Computed values

## C₄Ca₃MgN₈ in R-3m
HSE06 results
remark: doubtful: it includes the strain energy of another functional's geometry
E_mix (ref. MgCN₂ and CaCN₂, both R-3m): 22.65 meV/atom

## C₂CaMgN₄ in P2/m
HSE06 results
remark: doubtful: it includes the strain energy of another functional's geometry
E_mix (ref. MgCN₂ and CaCN₂, both R-3m): 30.84 meV/atom